regular O atom near the interface of SiO2 on the polar faces of 4H-SiC, 0.9 Å into the amorphous SiO2 from interface 1, the Si face, (0001), of 4H-SiC against SiO2, total charge +1, reaction: H in a bond of the channel → H on the interface's O / r²SCAN + harmonic transition-state theory (remark: one path at one site in one model; only H's modes are counted; no tunnelling; not checked against measurements) / k<sub>H</sub>/k<sub>D</sub> for the forward reaction at 125 °C: 2.7 / k<sub>H</sub>/k<sub>D</sub> for the forward reaction at 400 °C: 1.9 / hydrogen/deuterium rate ratio of the back reaction at 125 °C: 3.8 / hydrogen/deuterium rate ratio of the back reaction at 400 °C: 2.4
regular Si-N bond near the interface of Si2N2O on Si(001), 2.2 Å into the amorphous Si2N2O from interface 1, total charge 0, reaction: Si-N + HF → Si-F + H-N / r²SCAN + harmonic transition-state theory (remark: one path at one site in one model; the bonds that change differ from those named; may include a change elsewhere in the stack; more than one step, with one saddle converged; only H's modes are counted, with one too many at the saddle; no tunnelling; not checked against measurements) / k<sub>H</sub>/k<sub>D</sub> for the forward reaction at 125 °C: 1.1 / k<sub>H</sub>/k<sub>D</sub> for the forward reaction at 400 °C: 1.1 / hydrogen/deuterium rate ratio of the back reaction at 125 °C: 1.1 / hydrogen/deuterium rate ratio of the back reaction at 400 °C: 1.1
regular O atom near the a-HfO<sub>2</sub>/a-In<sub>3</sub>GaZn<sub>2</sub>O<sub>8</sub> interface, 1.1 Å into the amorphous HfO2 from interface 1, total charge +1, reaction: O-H → H on another O, sought towards the channel's middle / r²SCAN + harmonic transition-state theory (remark: one path at one site in one model; an end point may not be fully relaxed; only H's modes are counted; no tunnelling; not checked against measurements) / k<sub>H</sub>/k<sub>D</sub> for the forward reaction at 125 °C: 3.7 / k<sub>H</sub>/k<sub>D</sub> for the forward reaction at 400 °C: 2.4 / hydrogen/deuterium rate ratio of the back reaction at 125 °C: 3.6 / hydrogen/deuterium rate ratio of the back reaction at 400 °C: 2.4
regular O atom near the a-HfO<sub>2</sub>/a-InGaZnO<sub>4</sub> interface, 4.1 Å into the amorphous InGaZnO4 from interface 2, total charge +1, reaction: O-H → H on another O, sought towards the channel's middle / r²SCAN + harmonic transition-state theory (remark: one path at one site in one model; only H's modes are counted, with one too many at the saddle; no tunnelling; not checked against measurements) / k<sub>H</sub>/k<sub>D</sub> for the forward reaction at 125 °C: 1.8 / k<sub>H</sub>/k<sub>D</sub> for the forward reaction at 400 °C: 1.4
an As dangling bond (backed by one As, one Ga and one In) near the interface of Al2O3 on As-terminated In0.5Ga0.5As(001), 1.4 Å into the In0.5Ga0.5As from interface 2, the lower As-terminated (001) face of In0.5Ga0.5As against Al2O3, total charge 0, reaction: among the atoms of As• + HF, a step that breaks As-H and forms As-H / r²SCAN + harmonic transition-state theory (remark: one path at one site in one model; a more direct path may be much lower; more than one step, with one saddle converged; only H's modes are counted; no tunnelling; not checked against measurements) / k<sub>H</sub>/k<sub>D</sub> for the forward reaction at 125 °C: 2.8 / k<sub>H</sub>/k<sub>D</sub> for the forward reaction at 400 °C: 2.0
unsaturated bond on a Si atom bonded to three other Si atoms, close to the interface of SiO<sub>2</sub> on Si(001), 0.7 Å into the Si from interface 2, total charge +1, reaction: Si-H + H in a bond of the channel → bare Si + H2 / r²SCAN + harmonic transition-state theory (remark: one path at one site in one model; the reactants have a lower arrangement; only H's modes are counted; no tunnelling; the same calculation in HSE06 missed its lab check) / k<sub>H</sub>/k<sub>D</sub> for the forward reaction at 125 °C: 2.2 / k<sub>H</sub>/k<sub>D</sub> for the forward reaction at 400 °C: 1.7
N3≡Ga• dangling bond near the Si<sub>3</sub>N<sub>4</sub>/GaN polar-face interfaces, 0.6 Å into the GaN from interface 1, the Ga face, (0001), of GaN against Si3N4, total charge 0, reaction: Ga-H → bare Ga + H on a nearby anion / r²SCAN + harmonic transition-state theory (remark: one path at one site in one model; only H's modes are counted; no tunnelling; not checked against measurements) / k<sub>H</sub>/k<sub>D</sub> for the forward reaction at 125 °C: 2.0 / k<sub>H</sub>/k<sub>D</sub> for the forward reaction at 400 °C: 1.7 / hydrogen/deuterium rate ratio of the back reaction at 125 °C: 4.0 / hydrogen/deuterium rate ratio of the back reaction at 400 °C: 2.3
regular zinc-oxygen bond near the interface of amorphous SiO<sub>2</sub> on amorphous InGaZnO<sub>4</sub>, 0.6 Å into the amorphous SiO2 from interface 1, total charge 0, reaction: Zn-O + HCl → Zn-Cl + H-O / r²SCAN + harmonic transition-state theory (remark: one path at one site in one model; only H's modes are counted, with one too many at the saddle; no tunnelling; not checked against measurements) / k<sub>H</sub>/k<sub>D</sub> for the forward reaction at 125 °C: 0.8 / k<sub>H</sub>/k<sub>D</sub> for the forward reaction at 400 °C: 0.9 / hydrogen/deuterium rate ratio of the back reaction at 125 °C: 1.5 / hydrogen/deuterium rate ratio of the back reaction at 400 °C: 1.3
V_O defect in the interface region of a-Al<sub>2</sub>O<sub>3</sub> on a-InGa<sub>3</sub>Zn<sub>2</sub>O<sub>8</sub>, 2.6 Å into the amorphous InGa3Zn2O8 from interface 1, total charge +2, reaction: H in the O vacancy + H on a nearby anion → the vacancy + H2 / r²SCAN + harmonic transition-state theory (remark: one path at one site in one model; may include a change elsewhere in the stack; only H's modes are counted; no tunnelling; not checked against measurements) / k<sub>H</sub>/k<sub>D</sub> for the forward reaction at 125 °C: 3.6 / k<sub>H</sub>/k<sub>D</sub> for the forward reaction at 400 °C: 2.3 / hydrogen/deuterium rate ratio of the back reaction at 125 °C: 2.2 / hydrogen/deuterium rate ratio of the back reaction at 400 °C: 2.0
V_O defect in the interface region of a-Al<sub>2</sub>O<sub>3</sub> on a-In<sub>3</sub>GaZn<sub>2</sub>O<sub>8</sub>, 1.7 Å into the amorphous In3GaZn2O8 from interface 2, total charge 0, reaction: the O vacancy + H2 → 2 H on its cations / r²SCAN + harmonic transition-state theory (remark: one path at one site in one model; an end point may not be fully relaxed; only H's modes are counted; no tunnelling; not checked against measurements) / k<sub>H</sub>/k<sub>D</sub> for the forward reaction at 125 °C: 3.9 / k<sub>H</sub>/k<sub>D</sub> for the forward reaction at 400 °C: 2.7 / hydrogen/deuterium rate ratio of the back reaction at 125 °C: 2.4 / hydrogen/deuterium rate ratio of the back reaction at 400 °C: 1.8
Si dangling-bond defect backed by Ge, O and Si, one each, near the interface of HfO<sub>2</sub>/SiO<sub>2</sub> on Si<sub>0.75</sub>Ge<sub>0.25</sub>(001) strained to Si, 0.6 Å into the Si0.75Ge0.25 from interface 1, the upper (001) face of Si0.75Ge0.25 against SiO2, total charge 0, reaction: Si-H + H′2 → Si-H′ + HH′ / r²SCAN + harmonic transition-state theory (remark: one path at one site in one model; more than one step, with one saddle converged; only H's modes are counted; no tunnelling; the same calculation in HSE06 missed its lab check) / k<sub>H</sub>/k<sub>D</sub> for the forward reaction at 125 °C: 2.4 / k<sub>H</sub>/k<sub>D</sub> for the forward reaction at 400 °C: 2.1 / hydrogen/deuterium rate ratio of the back reaction at 125 °C: 2.2 / hydrogen/deuterium rate ratio of the back reaction at 400 °C: 2.1
missing oxygen atom near the interface of o-Hf<sub>0.5</sub>Zr<sub>0.5</sub>O<sub>2</sub>(100) on a-Al<sub>2</sub>O<sub>3</sub>, 0.0 Å into the amorphous Al2O3 from interface 1, total charge 0, reaction: among the atoms of the O vacancy + H2, a step that breaks Al-H and Al-H and forms Zr-H and Hf-H / r²SCAN + harmonic transition-state theory (remark: one path at one site in one model; a more direct path may be much lower; a higher saddle may be missing; more than one step, with one saddle converged; only H's modes are counted, with one too many at the saddle; no tunnelling; not checked against measurements) / k<sub>H</sub>/k<sub>D</sub> for the forward reaction at 125 °C: 1.5 / k<sub>H</sub>/k<sub>D</sub> for the forward reaction at 400 °C: 1.2